1. ScSeCl [Pmmn], sheet, 1 layer: EV93 electron affinity χ 4.1 eV
2. AlTaTi [P6$_3$/mmc, #194]: PET-OMat-S (machine-learned potential) E$_{form}$ -0.3 eV/atom